Calculated properties

r2SCAN gives MgP2 (100) in Pna2_1 an ionization potential (IP) of 4.63 eV.
r2SCAN predicts that Zr3WN6 in R3 has a net spin moment of 0.00 μB/atom.